Q: What does r²SCAN give for a Ga<sub>Al</sub> center in cubic titanium trialuminide (1 in every 48 substituted)?
A: The DOS within ~0.4 eV of E<sub>F</sub> is 0.501 states/eV per atom.

Task: estimate the HSE06 result for a Cd<sub>La</sub> center in perovskite lanthanum titanium trioxide [Pnma] (doped with 25% cadmium).
Answer: DOS within ~0.4 eV of E<sub>F</sub> 0.311 states/eV per atom